EAM (force field) gives WAu [Pm-3m, No. 221] an alloy formation energy referenced to the Im-3m phases of tungsten and gold of 669.9 meV per atom.